Simulation summary

Measurements on AgAlO2 (P63/mmc) find a = 2.896, c = 12.219 Å (2H, single crystal, X-ray diffraction). We ran r2SCAN on 2H delafossite silver aluminate and found that its mass density is 6.298 g/cm³, its average nearest-neighbour interatomic distance is 1.965 angstrom, its lattice parameter a is 2.879 angstrom, its cell length c is 12.25 angstrom and its shortest interatomic distance involving Ag is 2.110 angstrom. We ran r²SCAN+D3(BJ) on TiPtSSe3 (P3m1) and found that its mass density is 6.653 g/cm³, its average nearest-neighbour interatomic distance is 2.489 angstrom, its lattice parameter a is 3.604 angstrom, its cell length c is 11.36 angstrom and its avg. NN distance at the Ti site (6 neighbors) is 2.514 angstrom. When BaSrZr$_{2}$O$_{6}$ (P$\bar{6}$m2) is calculated with HSE06, the mass density is 5.554 g/cm³, the average nearest-neighbour interatomic distance is 2.200 angstrom, the lattice parameter a is 5.949 angstrom, the cell length c is 14.73 angstrom, the mean separation ⟨d⟩ between barium and its 9 closest neighbors is 2.933 angstrom and the mean separation ⟨d⟩ between strontium and its 9 closest neighbors is 2.908 angstrom. We ran r2SCAN on ZrNb$_{3}$N$_{4}$ (Pm$\bar{3}$m) and found that its mass density is 8.002 g/cm³, its average nearest-neighbour interatomic distance is 2.227 angstrom, its lattice parameter a is 4.455 angstrom, its mean separation ⟨d⟩ between zirconium and its 6 closest neighbors is 2.227 angstrom and its mean separation ⟨d⟩ between niobium and its 6 closest neighbors is 2.227 angstrom. When LaF$_{2}$Cl (R$\bar{3}$m) is calculated with HSE06+D3, the mass density is 4.641 g/cm³, the average nearest-neighbour interatomic distance is 2.544 angstrom, the lattice parameter a is 4.153 angstrom, the cell length c is 30.52 angstrom and the avg. NN distance at the Cl site (7 neighbors) is 3.036 angstrom. When ZrZnAlIn (Pmmm) is calculated with r2SCAN, the mass density is 6.753 g/cm³, the average nearest-neighbour interatomic distance is 2.935 angstrom, the mean separation ⟨d⟩ between aluminum and its 12 closest neighbors is 2.961 angstrom and the mean separation ⟨d⟩ between indium and its 12 closest neighbors is 2.961 angstrom. When InGaTe$_{5}$ (I$\bar{4}$) is calculated with r2SCAN, the mass density is 5.666 g/cm³, the average nearest-neighbour interatomic distance is 2.742 angstrom, the lattice parameter a is 8.192 angstrom, the cell length c is 7.185 angstrom, the mean separation ⟨d⟩ between gallium and its 4 closest neighbors is 2.666 angstrom and the mean separation ⟨d⟩ between indium and its 4 closest neighbors is 2.821 angstrom. When WHfMoO6 (P312) is calculated with PBEsol, the mass density is 9.110 g/cm³, the average nearest-neighbour interatomic distance is 1.983 angstrom, the lattice parameter a is 5.061 angstrom and the cell length c is 4.556 angstrom. When SrRu$_{2}$Si$_{2}$ (I4/mmm) is calculated with r2SCAN, the mass density is 6.264 g/cm³, the average nearest-neighbour interatomic distance is 2.551 angstrom, the lattice parameter a is 4.245 angstrom, the cell length c is 10.18 angstrom and the avg. NN distance at the Ru site (4 neighbors) is 2.360 angstrom. We ran HSE06 on Rb2TlCO3F (P21/m, no. 11) and found that its mass density is 4.750 g/cm³, its average nearest-neighbour interatomic distance is 1.985 angstrom, its lattice parameter a is 7.520 angstrom, its lattice parameter b is 6.229 angstrom, its cell length c is 7.595 angstrom and its angle between the a and c axes of the conventional cell is 116.8 deg. When Nb$_{7}$Cr (Cmmm) is calculated with r2SCAN, the mass density is 8.476 g/cm³, the average nearest-neighbour interatomic distance is 2.772 angstrom, the lattice parameter a is 6.515 angstrom, the lattice parameter b is 13.01 angstrom, the cell length c is 3.247 angstrom and the average distance from the Nb site to its first coordination shell is 2.994 angstrom. When Zn$_{4}$Ag$_{3}$ (I4/mmm) is calculated with r2SCAN, the mass density is 9.017 g/cm³, the average nearest-neighbour interatomic distance is 2.708 angstrom, the lattice parameter a is 2.861 angstrom, the cell length c is 26.33 angstrom and the avg. NN distance at the Zn site (12 neighbors) is 2.765 angstrom. When AlPbO$_{3}$ (P$\bar{3}$1m) is calculated with r2SCAN, the mass density is 6.279 g/cm³, the average nearest-neighbour interatomic distance is 1.935 angstrom, the lattice parameter a is 5.058 angstrom, the cell length c is 6.738 angstrom and the avg. NN distance at the Pb site (3 neighbors) is 2.086 angstrom. When unstrained CdTe (F-43m) is measured, the density is 5.86 g/cm³ (300 K). We ran r2SCAN on zinc-blende cadmium telluride (F$\bar{4}$3m) (+1% [001] uniaxial strain) and found that its mass density is 5.641 g/cm³, its average nearest-neighbour interatomic distance is 2.842 angstrom, its shortest Te–neighbor distance in the first coordination shell is 2.842 angstrom, its longest Te–neighbour distance in the first coordination sphere is 2.842 angstrom and its avg. transverse strain ε$_{T}$ is -0.404 %. When BaSrGa2Si2 (P4mm) is calculated with r2SCAN, the mass density is 4.398 g/cm³, the average nearest-neighbour interatomic distance is 2.858 angstrom, the lattice parameter a is 4.628 angstrom, the cell length c is 7.415 angstrom and the avg. NN distance at the Si site (4 neighbors) is 2.669 angstrom. When Heusler TiCo$_{2}$Al (Fm$\bar{3}$m) (+2.4% isotropic strain within the (001) plane) is calculated with r2SCAN, the mass density is 6.375 g/cm³, the average nearest-neighbour interatomic distance is 2.537 angstrom, the shortest Co–neighbor distance in the first coordination shell is 2.537 angstrom, the longest Co–neighbour distance in the first coordination sphere is 2.537 angstrom and the relative change in the (001) interplanar spacing is -1.819 %.